α-cristobalite SiO2(101) with 4.9 single silanols per nm², C atom (in C16H36MgN4; bonded to 3 H and C; C-C 1.50 Å; one of 2 alike) of reacted bis(N,N'-diisopropylacetamidinato)magnesium (turned into C16H36MgN4 (with H2 from the slab, on O)), coverage 0.61 per nm²; r²SCAN on r²SCAN+rVV10 geometries (remark: other products may be lower); ground-state Bader charge of C: -0.02 e; Bader charge of C with the core hole (hole charge included): -1.15 e; increase in the adsorbate's Bader electron population with the core hole (an overestimate of the charge transfer): 0.06; range of initial-state C 1s core-level shifts among like atoms (max − min): 0.21 eV